[PBEsol on rescaled r2SCAN geometries] TaN (P-6m2, no. 187), (10-10) cleavage through a layer of substitutional Cu on Ta sites, WC-type lattice, Cu density 2.95 nm⁻² or 1 in 4 primitive plane cells, charge-neutral cell, cut between atomic layers 1.70 Å apart, exposing N on one side and Ta on the other (remark: not checked against measurements; may be of another magnetic state; the clean faces are a reconstruction, which may need heat to form): change in relaxed ideal work of fracture per Cu atom (energy at the new surface minus that in the bulk, negative if embrittling) = -0.33 eV, relative change in relaxed W_sep vs. the pure crystal = -3.7 %, Griffith work of fracture after relaxation (both fracture surfaces together) = 4.04 J/m^2